Computed values

compound, symmetry, functional, electron effective mass [m_e]
InAlS3, Cmc21, r2SCAN+rVV10, 0.62
Li₅Pt₂H₉, No. 140, DFT-r2SCAN, 0.41
La₄VOSe₆, No. 186, DFT-r2SCAN, 4.50
BiMgF₅, No. 15, DFT-r2SCAN, 1.40
TiCl₃, No. 2, r2SCAN+U+rVV10, 14.00
TlMnSn₂Cl₈, No. 2, r2SCAN+U+rVV10, 1.70
CsTl₂Br₂Cl, No. 139, r2SCAN+rVV10, 0.55
FrMnAlF₆, No. 74, r2SCAN+U, 0.46